| Formula | Symmetry | expt. | Method | Density [g/cm³] | Mean distance to the nearest neighbour [Å] | Lattice constant a [Å] | Lattice constant c [Å] | Mean distance from the Cu site to its 11 nearest neighbours [Å] |
|---|---|---|---|---|---|---|---|---|
| Cu2Al3 | P-3m1 | a = 4.106, c = 5.094 Å (τ3) | r2SCAN | 4.753 | 2.459 | 4.098 | 4.998 | 2.610 |